Computed values

ZrTiS4 in P-3m1 by r2SCAN+D3(BJ)-ATM -> calculated energy band gap 0.58 eV
Zn5S4Se in I-4m2, (001) in-plane biaxial strain of -2.4% by DFT-PBEsol -> V/N 19.4 Å^3/atom